{"formula": "uncovered (0001) face of cobalt", "xc": "RPBE on r2SCAN+rVV10 geometries", "workfunction [eV]": 4.78}
{"formula": "Al", "sg": "Fm-3m", "case": "cleavage through a sheet of interstitial C in the (111) plane, 3.63 C per nm² or 1 per 4 primitive cells of the plane, neutral cell, cut between atomic planes 2.30 Å apart, with C on the relaxed surface after cleaving", "xc": "r²SCAN", "workfunction (of the face with C) [eV]": 3.82}
{"formula": "Ni2Al3(02-21)", "sg": "#164", "case": "outer planes as cut: Ni/Ni/Al/Al2 at depths of 0.0/0.1/0.8/0.9 Å, axes: 4.0 × 4.0 × 4.9 Å", "xc": "r2SCAN+rVV10//rev-vdW-DF2", "remark": "not checked against measurements", "workfunction [eV]": 4.46}
{"formula": "Al3Ta(112)", "sg": "#139", "case": "axes: 3.8 × 3.8 × 8.6 Å", "xc": "r2SCAN+rVV10//rev-vdW-DF2", "remark": "not checked against measurements", "workfunction [eV]": 4.43, "experiment": "Al3Ta (phase not stated): work function = 3 eV (1500 K, approximate)"}
{"formula": "Mo5Si3(110)", "sg": "#140", "case": "outer planes as cut: Si2/Mo2/Si/Mo2 at depths of 0.0/1.0/1.1/2.1 Å, axes: 9.7 × 9.7 × 4.9 Å", "xc": "r2SCAN+rVV10//rev-vdW-DF2", "remark": "not checked against measurements", "workfunction [eV]": 4.89}
{"formula": "Rh2Si(001)", "sg": "#62", "case": "outer planes as cut: Rh/Rh/Si/Rh at depths of 0.0/1.0/1.3/2.0 Å, axes: 5.5 × 3.9 × 7.4 Å", "xc": "r2SCAN+rVV10//rev-vdW-DF2", "remark": "not checked against measurements", "workfunction [eV]": 4.34}
{"formula": "NbAl3(110)", "sg": "#139", "case": "outer planes as cut: AlNb/Al2/AlNb/Al2 at depths of 0.0/1.4/2.7/4.1 Å, axes: 3.8 × 3.8 × 8.6 Å", "xc": "rev-vdW-DF2", "remark": "not checked against measurements", "workfunction [eV]": 4.37}
{"formula": "MoSi2(310)", "case": "C11b structure, unreconstructed, vicinal to (110)", "xc": "r2SCAN+rVV10 on rescaled PBEsol geometries", "remark": "not checked against measurements", "workfunction [eV]": 4.65}
{"formula": "Ni2Si(111)", "sg": "#62", "case": "outer planes as cut: Ni/Ni/Si/Si at depths of 0.0/0.2/0.7/0.9 Å, axes: 5.0 × 3.7 × 7.0 Å", "xc": "optB88-vdW//rev-vdW-DF2", "remark": "not checked against measurements", "workfunction [eV]": 4.93, "experiment": "Ni2Si (Pnma): work function = 4.79 eV (polycrystal)"}
{"formula": "CuAl2(310)", "sg": "#140", "case": "outer planes as cut: Cu2/Al/Al/Al at depths of 0.0/0.3/0.4/1.6 Å, axes: 6.0 × 6.0 × 4.9 Å", "xc": "r2SCAN+rVV10//rev-vdW-DF2", "remark": "not checked against measurements", "workfunction [eV]": 4.25}
{"formula": "Pt2Si(100)", "sg": "#139", "case": "axes: 4.0 × 4.0 × 6.0 Å", "xc": "optB88-vdW//rev-vdW-DF2", "remark": "not checked against measurements", "workfunction [eV]": 5.43, "experiment": "Pt2Si (I4/mmm): work function = 5.6 eV (approximate mid-value of reported values)"}
{"formula": "TaN", "sg": "P-6m2", "case": "(10-10) surface, WC-type structure, 17.8 Å slab, relaxed in the 1×1 cell, cut between atomic planes 1.70 Å apart, with N outermost on one side and Ta on the other", "xc": "r²SCAN", "workfunction (on the side cut with N outermost) [eV]": 5.45, "workfunction (on the side cut with Ta outermost) [eV]": 3.76}
{"formula": "NiAl", "sg": "#221", "case": "(3 3 -1) surface, unreconstructed, vicinal to (110), second lowest-energy edge termination in PBEsol at midway chemical potentials, whose least coordinated atom is Ni with 7 neighbours, with 0.5 fewer Al atoms per period than the crystal and its terraces would have", "xc": "LDA on rescaled PBEsol geometries", "remark": "not checked against measurements", "workfunction [eV]": 4.89}
{"formula": "pseudomorphic molybdenum film two atomic layers thick on (110)-oriented tungsten", "xc": "RPBE", "remark": "the added element's arrangement is assumed", "workfunction [eV]": 4.33}
{"formula": "CuAl", "sg": "C2/m", "case": "(100) surface, outer planes as cut: Al/Cu/Cu/Al at depths of 0.0/0.9/1.0/1.9 Å, axes: 12.1 × 4.1 × 6.9 Å", "xc": "optB88-vdW//rev-vdW-DF2", "remark": "not checked against measurements", "workfunction [eV]": 4.33}
{"formula": "PtSi", "sg": "Pnma", "case": "(110) surface, outer planes as cut: Pt2/Si/Si/Pt at depths of 0.0/0.6/1.0/1.5 Å, axes: 5.7 × 3.6 × 6.0 Å", "xc": "rev-vdW-DF2", "remark": "not checked against measurements", "workfunction [eV]": 5.13, "experiment": "PtSi (Pnma): work function = 4.97 eV"}